Task: estimate the r2SCAN result for Ta substituting for Al at the Σ5 (310)[001] symmetric tilt grain boundary in θ-CuAl2 (1.1 solute atoms per nm²) (remark: not checked against measurements; may include another fault beside the boundary).
Answer: E_seg (best site, relative to the matching site in bulk CuAl₂, negative if bound) -0.40 eV